Computed values

SCAN gives AlN4Sc3 (space group Pm) (biaxially strained by -3% in the (010) plane, cell otherwise fixed) (remark: doubtful: it includes the strain energy of another functional's geometry) an E_strained − E_unstrained of 16.23 meV/atom.
MACE-MPA-0 (machine-learned potential) predicts that As3Ga6NPSb (space group Cm) (biaxially strained by +1% in the (010) plane, cell otherwise fixed) has an E_strained − E_unstrained of 2.115 meV/atom and an avg. in-plane stress (+ = tension) of 1.507 GPa.
PET-OMat-S (machine-learned potential) gives O5SnW (space group Pmn2_1) (ε_[001] = -3.6%, uniaxial) (remark: doubtful) an E_strained − E_unstrained of 9.604 meV/atom and a tension-positive uniaxial stress of -5.982 GPa.
r2SCAN gives SnSi2Ge3 (space group I-4m2) (+3% biaxial strain in the (001) plane) (remark: doubtful) an E_strained − E_unstrained of 16.79 meV/atom.
rigid-ion Morse (force field) predicts that SrZrO3 (space group Pnma) (+0.75% biaxial strain in the (001) plane) has an E_strained − E_unstrained of 1.391 meV/atom and an avg. in-plane stress (+ = tension) of 2.146 GPa.
PET-OMat-S (machine-learned potential) predicts that N2TaTi (space group Imm2) ((010) in-plane biaxial strain of +3%) has an E_strained − E_unstrained of 36.77 meV/atom and an avg. in-plane stress (+ = tension) of 18.10 GPa.
EAM (force field) predicts that ZrTaCu2 (space group P4mm) (+2% biaxial strain in the (001) plane) has an E_strained − E_unstrained of 4.109 meV/atom and an avg. in-plane stress (+ = tension) of 2.245 GPa.
PBE predicts that AlGa3O6 (space group Cm) ((001) in-plane biaxial strain of +3%) has an E_strained − E_unstrained of 18.60 meV/atom and an avg. in-plane stress (+ = tension) of 9.468 GPa.
Tersoff (force field) predicts that hexagonal gallium mononitride (+3.6% shear deformation between [0001] and [11-20]) has an E_strained − E_unstrained of 3.779 meV/atom and a shearing stress of 2.999 GPa.
LDA gives hexagonal lanthanum trichloride ((0001) in-plane biaxial strain of -1.6%) an E_strained − E_unstrained of 2.024 meV/atom and an avg. in-plane stress (+ = tension) of -0.812 GPa.
PET-OMAD-S+D3(BJ) (machine-learned potential) predicts that Hg2STe (space group P-4m2) (ε_[001] = +0.5%, uniaxial) has an E_strained − E_unstrained of 0.067 meV/atom and a tension-positive uniaxial stress of 0.152 GPa.
CHGNet 0.3.0 (machine-learned potential) gives Au3Fe3O8 (space group R32) ((0001) in-plane biaxial strain of -1%) an E_strained − E_unstrained of 0.637 meV/atom and an avg. in-plane stress (+ = tension) of -0.766 GPa.
PBEsol gives Bi2MgPb (space group P4/mmm) ((001) in-plane biaxial strain of -1.2%) (remark: doubtful) an E_strained − E_unstrained of 1.798 meV/atom.
PET-OMat-S (machine-learned potential) gives Co7Rh (space group C2/m) (ε_[001] = -2%, uniaxial) an E_strained − E_unstrained of 3.395 meV/atom and a tension-positive uniaxial stress of -4.684 GPa.
SevenNet-0 (machine-learned potential) gives IrNa4O4 (space group I4/m) (ε_[110] = -3.6%, uniaxial) an E_strained − E_unstrained of 1.677 meV/atom and a tension-positive uniaxial stress of -1.326 GPa.
MACE-MPA-0+D3(BJ) (machine-learned potential) predicts that CdMg3O8Zn4 (space group Pm) ((001) in-plane biaxial strain of +3%) has an E_strained − E_unstrained of 11.55 meV/atom and an avg. in-plane stress (+ = tension) of 4.601 GPa.
rev-vdW-DF2 predicts that CdGe2SiTe5 (space group P3m1) (-2.4% biaxial strain in the (0001) plane, other dimensions held) (remark: doubtful) has an E_strained − E_unstrained of 10.73 meV/atom.
PET-OMat-S (machine-learned potential) gives In3Ni2 (space group P-3m1) ((0001) in-plane biaxial strain of -1%) an E_strained − E_unstrained of 2.016 meV/atom and an avg. in-plane stress (+ = tension) of -1.807 GPa.
PET-MAD-S 1.6 (machine-learned potential) gives C2SiZr (space group P3m1) (ε_[1-100] = +2%, uniaxial) an E_strained − E_unstrained of 4.297 meV/atom and a tension-positive uniaxial stress of 5.053 GPa.
PET-OMAD-S (machine-learned potential) predicts that AlN2Sc (space group P3m1) ((0001) in-plane biaxial strain of -1.5%) has an E_strained − E_unstrained of 3.969 meV/atom and an avg. in-plane stress (+ = tension) of -3.416 GPa.
PET-OMat-S (machine-learned potential) predicts that Ti3N2O3 (space group Cmc21) (+2.4% biaxial strain in the (001) plane, other dimensions held) has an E_strained − E_unstrained of 18.07 meV/atom and an avg. in-plane stress (+ = tension) of 9.557 GPa.
MS2 predicts that ZrAl3-type Pd3Tl (space group I4/mmm) (+1% biaxial strain in the (110) plane) has an E_strained − E_unstrained of 1.955 meV/atom and an avg. in-plane stress (+ = tension) of 2.010 GPa.
r2SCAN predicts that As4In5P (space group I-4m2) (ε_[110] = +1.5%, uniaxial) has an E_strained − E_unstrained of 1.046 meV/atom and a tension-positive uniaxial stress of 0.826 GPa.
MACE-MPA-0 (machine-learned potential) gives NbO6Sr2Ti (space group P4/mmm) (ε_[001] = -0.8%, uniaxial) an E_strained − E_unstrained of 0.724 meV/atom and a tension-positive uniaxial stress of -2.268 GPa.
CHGNet 0.3.0 (machine-learned potential) predicts that AlH4Tl (space group I4/mcm) ((001) in-plane biaxial strain of +4.5%) has an E_strained − E_unstrained of 5.553 meV/atom and an avg. in-plane stress (+ = tension) of 1.663 GPa.
PBE gives rock-salt magnesium monosulfide (space group Fm-3m) ((001) in-plane biaxial strain of +3%) an E_strained − E_unstrained of 13.86 meV/atom and an avg. in-plane stress (+ = tension) of 3.863 GPa.
PET-OMat-S (machine-learned potential) predicts that Ge2Si2TiZr (space group C2) ((001) in-plane biaxial strain of +1%) has an E_strained − E_unstrained of 2.309 meV/atom and an avg. in-plane stress (+ = tension) of 2.215 GPa.
PET-OMAD-S (machine-learned potential) gives Hg3Te4Zn (space group P-4m2) (biaxially strained by +2.4% in the (001) plane, cell otherwise fixed) an E_strained − E_unstrained of 10.00 meV/atom and an avg. in-plane stress (+ = tension) of 1.929 GPa.
Stillinger-Weber (force field) gives a sheet of MoSe6Te2W3 (εyy = +2%, other strain components zero, y in-plane and ⊥ shortest lattice vector) an E_strained − E_unstrained of 4.559 meV/atom and an in-plane uniaxial stress (+ tensile, − compressive) of 2.211 N/m.
SevenNet-l3i5 (machine-learned potential) gives MnCo4Ni3 (space group P-4m2) (+1% uniaxial strain along [001]) an E_strained − E_unstrained of 0.541 meV/atom and a tension-positive uniaxial stress of 1.597 GPa.
PBE gives SiO2 (silicon(IV) oxide) (space group Fd-3m) (ε_[111] = +1.2%, uniaxial) an E_strained − E_unstrained of 1.455 meV/atom and a tension-positive uniaxial stress of 2.452 GPa.
LDA predicts that AgLaSTe (space group P2_1/c) ((010) in-plane biaxial strain of -1.6%) has an E_strained − E_unstrained of 4.550 meV/atom and an avg. in-plane stress (+ = tension) of -1.953 GPa.